Crystal	Symmetry	Case	Functional	Remark	Result
amorphous Si3N4 with 4.3×10¹⁴ cm⁻² NH2 and 4.3×10¹⁴ cm⁻² NH	-	reaction N-H* + Ru(tmm)(CO)3 → N-Ru(CO)3(tmm·H)* (Ru(tmm)(CO)3 = tricarbonyl(trimethylenemethane)ruthenium) at a full inhibitor layer of methanesulfonic acid (bound by MeSO3H + NH2* → CH3SO3* + NH3; 3.4 per nm²), surface cell area 1.16 nm²	HSE06-D3(BJ)//r2SCAN+rVV10	not checked against measurements; a higher saddle may lie on the way; from a constrained structure, not a true saddle; its edge-sharing tetrahedra may be unusually reactive; one patch of a glass that a learned potential made; the slab has a lower form; the true top may be higher	E_TS − E(separated reactants) 2.36 eV; activation barrier relative to the adsorbed state 3.04 eV; ΔE_TS, inhibited minus uninhibited surface, each at its best site 2.01 eV
Al0.5Ga0.5N grown pseudomorphically on GaN(0001)	-	mean line of the regular Ga atoms inside the Al0.5Ga0.5N in a stack	r2SCAN ΔSCF on HSE06 geometries	one small model of the interface; the alloy is an ordered stand-in; includes this model's interface dipole	Ga 2p core-level shift vs. GaCl3 gas (solid BE from the GaN VBM, gas BE from the vacuum level) -10.35 eV
monoclinic hafnium(IV) oxide	-	point defect B_i, spin-polarized, total moment 1 μB at charge state 0 and 0 μB at charge state -1	r²SCAN	one charge is never the lowest (negative U); this method missed its lab check	(-1/0) level relative to the valence band maximum 3.93 eV; (-1/0) level's depth below the conduction band minimum 0.66 eV
a-TiO2 (4.1 OH/nm²)	-	reaction Ru(tmm)(CO)3 → Ru(tmm)(CO)2* + CO (Ru(tmm)(CO)3 = tricarbonyl(trimethylenemethane)ruthenium) at a full inhibitor layer of acetic acid (bound by AcOH + OH* → C2H3O2* + H2O; 4.1 per nm²), surface cell area 1.46 nm²	ωB97M-V//r2SCAN+rVV10	not checked against measurements; an unconfirmed saddle; its electronic state is in doubt; one patch of a glass that a learned potential made	E_TS − E(separated reactants) 0.90 eV; activation barrier relative to the adsorbed state 1.75 eV
amorphous-phase InGaZnO4	-	Zn atom (bonded to 4 O; 3.47 Å from the defect) at an O vacancy (charge 0; the missing O was bonded to 2 Ga and 2 Zn; nearest metals Ga at 1.4 Å, Zn at 1.6 Å, Zn at 2.3 Å, Ga at 2.4 Å and Zn at 3.5 Å)	r²SCAN	not checked against measurements; a learned potential made the glass; with the core hole its sign may differ	initial-state Zn 1s binding energy relative to the average for zinc in the defect-free film 0.07 eV; change in the atom's initial-state Zn 1s binding energy on introducing the defect -0.05 eV
wurtzite aluminium nitride	P6_3mc	point defect Ru_i	G₀W₀@r2SCAN + r2SCAN relaxation energies	a lower state may be missing; less sure for a partly filled d or f shell; an unsure finite-size correction; the host's gap may be too narrow; not converged with the cell's size; not checked against measurements	(+2/+3) level relative to the valence band maximum 0.84 eV; (+1/+2) level relative to the valence band maximum 3.64 eV
aqueous oxidation of the Si-As bond of Si(OH)3-AsH2 (a cluster model of arsenic-doped silicon) by H2O2	-	pathway other than the lowest located, oxidation via two or more elementary steps, 3 additional waters treated explicitly, 1 molar etchant	ωB97M-V/SMD//B3LYP-D4	this method missed its lab check; probably too high, as this functional overestimates saddles with a long O-O bond	Δ‡G at 25 °C (greatest increase from the reactants or any preceding local minimum) 125.3 kJ mol⁻¹
the gas-phase dissociation Si(OH)2(OEt)2 → Si(OH)(OEt)2 + OH	-	-	PBE0-D3(BJ)//ωB97X-D3(BJ)	not checked against measurements	BDE at 0 K 5.64 eV
zinc-blende InAs	F-43m	Se on As's site	r2SCAN+rVV10	-	selenium Bader net charge at a total defect charge of +1 -0.86 e
clean Cu2O(111) surface	-	ordered monolayer of the carboxylic acid C3H6O2 (R-COOH → RCOO* + H*, R = ethyl, H* on a surface anion)	optB88-vdW on rev-vdW-DF2 geometries	this kind of calculation missed its lab check; a non-stoichiometric surface may be more stable; at one density or more, not every molecule is bonded to the surface; at one density or more, protons moved, so the layer isn't quite the equation's product; at one density or more, includes a rearrangement of the surface	most favorable packing density by energy per molecule (3.23 or 4.84) 3.23 molecules/nm²
zirconium disilicide (ZrSi2)	Cmcm	oxygen atoms inserted at random interstitial positions, N_defects/N_sites = 2.9/100	GGA-PBEsol	-	crystal density 4.93 g cm⁻³; volume dilatation referred to a perfect lattice of as many sites (uncertain by no less than 0.5 percentage points) 2.4 %
bare Ru(0001)	-	reaction EtI → C2H4* + I* + H* (in which further bonds part too; EtI = iodoethane), 1.01 nm² cell, gas at 10 Pa	transition-state theory on r2SCAN+rVV10	this method missed its lab check on sticking probabilities; a lower path may exist; a structure isn't fully relaxed; its electronic state is in doubt; other bonds change too	lg(r_net / s⁻¹) per site, competing pathways excluded, T = 150 °C 4.3; lg(r_net / s⁻¹) per site, competing pathways excluded, T = 250 °C 4.3; lg(r_net / s⁻¹) per site, competing pathways excluded, T = 350 °C 4.2; lg(r_net / s⁻¹) per site, competing pathways excluded, T = 450 °C 4.2
RuOF3···HF complex in the exit channel of the gas-phase abstraction reaction between RuOF4 and atomic hydrogen	-	spin doublet	PBE0-D3(BJ)//ωB97X-D3(BJ)	not checked against measurements	enthalpy relative to the separated reactants at 298 K -312.0 kJ mol⁻¹
Σ11 (332)[1-10] symmetric tilt grain boundary in bcc Ta	-	-	r²SCAN	this method missed its lab check	interfacial energy of the grain boundary 1.245 J/m^2; excess volume per area, ΔV/A 0.10 Å
single gas-phase pair of neutral Mn and Br atoms	-	lowest-lying state found, unrestricted orbitals	scalar-relativistic LDA	unlike r2SCAN's	N↑ − N↓ at 0.25 Å separation 0.00; N↑ − N↓ at 0.4 Å separation 0.00; N↑ − N↓ at 0.7 Å separation 0.00; N↑ − N↓ at 2 Å separation 4
CO adsorbed on Al/Rh-terminated RhAl(110)	-	-	RPBE//rev-vdW-DF2	the same calculation in rev-vdW-DF2 missed its lab check on binding energies	harmonic-oscillator adsorption free energy at 10 Pa, 200 °C -0.37 eV; harmonic-oscillator adsorption free energy at 10 Pa, 300 °C -0.15 eV; harmonic-oscillator adsorption free energy at 10 Pa, 400 °C 0.08 eV